DFT results

Calculations on an O atom (bonded to 3 In and 1 Ga; 3.37 Å from the defect) at an O vacancy holding two H (charge +2; as one H on metal and a hydroxyl; the missing O was bonded to 1 In and 2 Ga; nearest metals Ga at 1.9 Å, Ga at 2.1 Å, In at 2.3 Å, Zn at 2.9 Å and Zn at 3.1 Å) in amorphous InGaZnO4 with r²SCAN (remark: such values missed their lab check; a learned potential made the glass; includes a lasting rearrangement of the glass) yield a quadrupole coupling C_Q of ¹⁷O of 2.39 MHz and a field-gradient asymmetry η of 0.27.